Calculated properties

r²SCAN predicts that the (105) surface of Pt2Zn [I4/mmm] has a work function of 5.24 eV. r²SCAN predicts that the orthorhombic LiIr3Ge2(210) surface [Pnma, #62] has a work function of 4.65 eV. r²SCAN predicts that the cubic Nb3Ir2SnO(100) surface [Fd-3m, #227] has a work function of 3.64 eV. r2SCAN+rVV10 predicts that the hexagonal Rb2Na(20-23) surface [P6_3/mmc, #194] has a work function of 2.16 eV. r²SCAN predicts that a (110)-oriented surface of cubic NiGe2 (nickel digermanide) [Fm-3m, #225] (no spin) has a work function of 4.67 eV. r²SCAN predicts that the (0001) surface of TiNb13ReB30 [P-6m2] has a work function of 4.13 eV. r²SCAN predicts that the tetragonal NaHf2V2Ge2O(001) surface [P4/nmm, #129] has a work function of 1.63 eV. r²SCAN gives the (021) surface of ZrFe4Si2 [Pnnm] a work function of 4.14 eV. r²SCAN gives the monoclinic Y2ThNi2(20-3) surface [C2/m, #12] a work function of 2.88 eV. r²SCAN predicts that the (10-12) surface of YZrB4 [P6/mmm] has a work function of 3.50 eV. r2SCAN+rVV10 predicts that the tetragonal BaTiSb2(110) surface [I-42d, #122] has a work function of 3.63 eV. r²SCAN gives the (0001) surface of Re2Pt4N [P63/mmc] a work function of 5.61 eV. r²SCAN gives the (30-31) surface of MnPd3 [P63/mmc] a work function of 4.70 eV. r2SCAN+rVV10 predicts that a (101)-oriented surface of orthorhombic AuO2 (gold dioxide) [Pnma, #62] has a work function of 6.81 eV. r²SCAN predicts that the hexagonal Mo2Ga2C(0001) surface [P6_3/mmc, #194] has a work function of 4.58 eV. r²SCAN predicts that the rhombohedral Sc2GeAs(10-11) surface [R-3m, #166] has a work function of 3.14 eV. r²SCAN gives the (001) surface of Nb6O [P42/mnm] a work function of 3.85 eV. r²SCAN predicts that the trigonal Sc4Cu7Be(01-11) surface [P-3m1, #164] has a work function of 3.28 eV. GGA-PBEsol gives the orthorhombic Cs2RuRh3Sb4(010) surface [C222, #21] a work function of 1.06 eV. r²SCAN gives the (100) surface of Y3Ni8Ge8 [I4/mmm] (no spin) a work function of 4.23 eV. r2SCAN+rVV10 gives the (010) surface of Ba2Sn2Bi [Cmmm] a work function of 3.55 eV. r2SCAN+rVV10 predicts that the tetragonal Th3C4As(110) surface [I-42m, #121] has a work function of 2.62 eV. r²SCAN predicts that the orthorhombic LiCaCuSi(021) surface [Pmmn, #59] has a work function of 3.19 eV. r²SCAN gives the rhombohedral Ti2MoN3(01-18) surface [R-3m, #166] a work function of 3.32 eV.